Computed values

| formula | case | theory | remark | result |
|---|---|---|---|---|
| H* on clean β-Si3N4(0001) | 0.67/nm² coverage | ωB97M-V//r²SCAN+rVV10 | not checked against measurements; the surface is metastable, as it has a lower form | adsorption energy (negative if bound) -3.23 eV; adsorption energy (against half a free H2 molecule) -0.87 eV |
| tBuNH2 adsorbed on bare NiSi(010), in the setting Pnma, whose b is the shortest axis | not dissociated, surface concentration 0.89E14 cm-2 | vdW-DF2 | not checked against measurements; the thin slab distorts; the surface is metastable, as it has a lower form | adsorption energy (negative if bound) -1.07 eV |
| AlMe2(OiPr) adsorbed on bare Ta(110) | not dissociated, surface concentration 0.81E14 cm-2 | rev-vdW-DF2 | the same calculation in r2SCAN+rVV10 missed its lab check; counts from the monomer, though the vapour can be largely dimers; at best metastable, as a reacted form is lower in r2SCAN+rVV10 | adsorption energy (negative if bound) -2.53 eV |
| CO adsorbed on bare Mo(110) | coverage 0.89 per nm², intact | RPA@PBEsol//r²SCAN+rVV10 | not checked against measurements | adsorption energy (negative if bound) -1.42 eV |
| HN(CH3)2 on Si-terminated tetragonal MoSi2(112) | - | RPBE//rev-vdW-DF2 | the same calculation in rev-vdW-DF2 missed its lab check | adsorption energy (negative if bound) -0.68 eV; formation energy (against CH4(g), NH3(g) and H2(g)) 1.51 eV |
| amorphous SiO2 bearing 4.1 Si-CH3 per nm², with adsorbed Mo(CO)6 | not dissociated, surface concentration 0.69E14 cm-2 | r²SCAN+rVV10 | not checked against measurements; one small patch, and a learned potential made the glass | adsorption energy (negative if bound) -0.55 eV |
| WOCl4/TiN(100) adsorption system with a bare substrate | not dissociated, surface concentration 0.86E14 cm-2 | rev-vdW-DF2 | the same calculation in r2SCAN+rVV10 missed its lab check | adsorption energy (negative if bound) -4.44 eV |
| adsorbed BCl3 on a fluorinated monoclinic HfO2 (-111) surface carrying 18.3 F atoms per nm² | not dissociated, surface concentration 0.76E14 cm-2 | ωB97M-V//r²SCAN+rVV10 | not checked against measurements; the surface is metastable, as it has a lower form | adsorption energy (negative if bound) -0.48 eV |
| atomic hydrogen on chlorine-terminated germanium (100) (2×1) with one chlorine per dimer atom | 0.78/nm² coverage | r²SCAN+rVV10 | not checked against measurements; distant slab atoms move, so it may depend on the cell's size; a bond of the surface opens | adsorption energy (negative if bound) -1.46 eV; adsorption energy (against half a free H2 molecule) 0.88 eV |
| SiH3OH adsorbate on Ru/Si-terminated RuSi(110) in the CsCl structure | - | r²SCAN+rVV10//rev-vdW-DF2 | the same calculation in rev-vdW-DF2 missed its lab check | adsorption energy (negative if bound) -1.99 eV; formation energy (against H2O(g), SiH4(g) and H2(g)) -2.67 eV |
| HfI4 on Si(100)-(2×1) where every dimer carries one OH on one atom and one H on the other, the OH always on the same side of the row | not dissociated, surface concentration 0.85E14 cm-2 | HSE06-D3//r²SCAN+rVV10 | not checked against measurements | adsorption energy (negative if bound) -1.46 eV |
| TiCl4 adsorbed on graphite(0001) | coverage 0.77 per nm², intact | RPBE-D3//r²SCAN+rVV10 | not checked against measurements | adsorption energy (negative if bound) -0.46 eV |
| cyclo[CH(SiCl3)CHCHCHCH] adsorbed on Si-terminated C49-TiSi2(021) (axes a < c < b) | - | r²SCAN+rVV10//rev-vdW-DF2 | the same calculation in rev-vdW-DF2 missed its lab check | adsorption energy (negative if bound) -1.37 eV; formation energy (against HCl(g), SiH4(g), CH4(g) and H2(g)) 2.71 eV |
| HfF4 adsorbate on a hydroxylated α-Al2O3(0001) surface with a bridging OH coverage of 15.3 per nm² | not dissociated, surface concentration 0.73E14 cm-2 | HSE06-D3//r²SCAN+rVV10 | not checked against measurements | adsorption energy (negative if bound) -2.49 eV |
| AlCpI2 adsorbed on Al-terminated Al3Ti(110) | - | r²SCAN+rVV10//rev-vdW-DF2 | the same calculation in rev-vdW-DF2 missed its lab check; some starts fell apart, so it may be short-lived | adsorption energy (negative if bound) -2.36 eV; formation energy (against Al(s), CH4(g), HI(g) and H2(g)) 2.09 eV |
| acetylacetone (enol) adsorbed on GaN(0001), with OH on three in four of the top Ga atoms and H2O on the rest | coverage 0.95 per nm², intact | rev-vdW-DF2//r²SCAN+rVV10 | not checked against measurements; the slab has an unscreened polarization field; the surface is metastable, as it has a lower form | adsorption energy (negative if bound) -0.61 eV |
| W(NtBu)2(NMe2)2 adsorbed on bare anatase TiO2(101) | not dissociated, surface concentration 0.52E14 cm-2 | HSE06-D3//r²SCAN+rVV10 | not checked against measurements | adsorption energy (negative if bound) -2.37 eV |
| benzene adsorbed on 4H-SiC(0001), with one OH on each top Si atom | not dissociated, surface concentration 1.02E14 cm-2 | RPBE-D3//r²SCAN+rVV10 | not checked against measurements; an idealized termination | adsorption energy (negative if bound) -0.41 eV |
| SiH4 on Ru(0001) with every fcc hollow filled by H | not dissociated, surface concentration 0.99E14 cm-2 | RPA@PBEsol//r²SCAN+rVV10 | not checked against measurements | adsorption energy (negative if bound) -0.16 eV |
| Ru(EtCp)2 adsorbed on bare monoclinic ZrO2(-111) | not dissociated, surface concentration 0.75E14 cm-2 | r²SCAN+rVV10 | not checked against measurements | adsorption energy (negative if bound) -1.24 eV |
| NH3 adsorbed on GaAs(100)-(2×2), ending in As dimers with one H each | coverage 0.78 per nm², intact | HSE06-D3//r²SCAN+rVV10 | not checked against measurements | adsorption energy (negative if bound) -0.36 eV |
| (hexafluoroacetylacetonato)(vinyltrimethylsilane)copper adsorbed on bare Cu(111) | not dissociated, surface concentration 0.67E14 cm-2 | r²SCAN+rVV10 | this method missed its lab check; partly dissociated, with a bond stretched by over 18% | adsorption energy (negative if bound) -1.70 eV |
| SiI3N(CH3)2* on Si-terminated TaSi2(10-12) | - | RPBE//rev-vdW-DF2 | the same calculation in rev-vdW-DF2 missed its lab check | adsorption energy (negative if bound) 0.54 eV; formation energy (against CH4(g), NH3(g), SiH4(g), HI(g) and H2(g)) 0.76 eV |
| benzaldehyde adsorbed on Si0.5Ge0.5(100)-(2×1), with one H on each dimer atom | coverage 0.82 per nm², intact | HSE06-D3//r²SCAN+rVV10 | not checked against measurements; one random arrangement of the alloy; at best metastable, as a reacted form is lower in r2SCAN+rVV10 | adsorption energy (negative if bound) -0.50 eV |
| CH3 adsorbed on Al/Ni-terminated NiAl(110) precovered with 5.3 CH3 per nm² | periodic surface cell of 0.94 square nanometres | optB88-vdW//rev-vdW-DF2 | the same calculation in rev-vdW-DF2 missed its lab check on clean surfaces | adsorption energy (negative if bound) -1.70 eV; change in adsorption energy from the clean surface (positive if weaker) -0.11 eV |
| CoCp2 adsorbed on bare Ti(0001) | coverage 0.84 per nm², intact | vdW-DF2 | the same calculation in r2SCAN+rVV10 missed its lab check; partly dissociated, with a bond stretched by over 18% | adsorption energy (negative if bound) -3.72 eV |
| SiMe3(NMe2) adsorbed on bare bixbyite In2O3(111) | coverage 0.56 per nm², intact | r²SCAN+rVV10 | not checked against measurements | adsorption energy (negative if bound) -1.44 eV |
| atomic H adsorbed on bare rutile SnO2(110) | 0.78/nm² coverage | RPBE-D3//r²SCAN+rVV10 | not checked against measurements; a self-trapped state could be lower; the gap nearly closes, so it's sensitive to the cell and method; depends on the slab's thickness | adsorption energy (negative if bound) -3.60 eV; adsorption energy (against half a free H2 molecule) -1.31 eV |
| CO adsorbed on Si-terminated NiSi2(111) | - | optB88-vdW//rev-vdW-DF2 | the same calculation in rev-vdW-DF2 missed its lab check | adsorption energy (negative if bound) -0.27 eV; formation energy (against CH4(g), H2O(g) and H2(g)) 2.37 eV |
| WF6 adsorbed on bare amorphous InGaZnO4 | coverage 0.86 per nm², intact | HSE06-D3//r²SCAN+rVV10 | not checked against measurements; partly dissociated, with a bond stretched by over 18%; one small patch, and a learned potential made the glass; a bond of the surface opens | adsorption energy (negative if bound) -2.41 eV |
| adsorbed WF6 on a hydroxylated wurtzite ZnO(10-10) slab with 3.0 terminal OH, 3.0 bridging OH and 3.0 H2O per square nanometre | not dissociated, surface concentration 0.75E14 cm-2 | HSE06-D3//r²SCAN+rVV10 | not checked against measurements; a bond of the surface opens | adsorption energy (negative if bound) -1.69 eV |